When Ag2CdSiSe3S [P1] is calculated with r²SCAN (remark: the crystal is unstable), the reaction energy for release of solid selenium is 0.37 eV per Se atom.